Computed values

* bare rutile SnO$_{2}$ (110) slab, recoil ejection of Sn from the surface, 16.08 eV primary knock-on atom Sn, 1.59 Å deeper than the outermost atom, 5 Sn–O bonds to the slab, directed along the normal toward vacuum, 1.29 nm² cell, 0 K, one simulation: r2SCAN molecular dynamics perpendicular kinetic energy E$_{⊥}$ of Sn at 89.61 fs 4.22 eV, perpendicular kinetic energy E$_{⊥}$ of Sn at 110.61 fs 3.12 eV, perpendicular kinetic energy E$_{⊥}$ of Sn at 134.61 fs 2.57 eV